DFT results

adlayer of dmap on Ni/Si-terminated NiSi(111), 1.54 nm² cell, dmap: 1-dimethylamino-2-propoxide by r2SCAN+rVV10//rev-vdW-DF2 (remark: not checked against measurements) => mean formation energy per adsorbate (0.6 per nm², against CH4(g), H2O(g), NH3(g) and H2(g)) 2.68 eV, mean formation energy per adsorbate (1.3 per nm², against CH4(g), H2O(g), NH3(g) and H2(g)) 2.80 eV, mean formation energy per adsorbate (1.9 per nm², against CH4(g), H2O(g), NH3(g) and H2(g)) 2.92 eV, mean formation energy per adsorbate (2.6 per nm², against CH4(g), H2O(g), NH3(g) and H2(g)) 2.97 eV, mean formation energy per adsorbate (3.9 per nm², against CH4(g), H2O(g), NH3(g) and H2(g)) 3.54 eV
CH₃C adsorbate layer on the N termination of ε-TaN(101̄1), supercell area of 1.12 nm² by rev-vdW-DF2 (remark: not checked against measurements; the surface itself rearranges; at best metastable in rev-vdW-DF2; lies above a mixture of thinner and denser layers in rev-vdW-DF2) => mean formation energy per adsorbate (8.9 per nm², against CH4(g) and H2(g)) 2.21 eV
an adlayer of CN on Si-terminated IrSi(011) (axes b < a < c), 1.57 nm² cell by RPBE//rev-vdW-DF2 (remark: not checked against measurements; the surface itself rearranges; at best metastable in rev-vdW-DF2; may be far too high, as forms that rebuild the surface were set aside) => mean formation energy per adsorbate (13.3 per nm², against CH4(g), NH3(g) and H2(g)) 3.93 eV
surface-bound CH₃O on the (111) facet of rhodium, supercell area of 1.01 nm² by rev-vdW-DF2 (remark: at best metastable in rev-vdW-DF2) => mean formation energy per adsorbate (11.9 per nm², against CH4(g), H2O(g) and H2(g)) 1.81 eV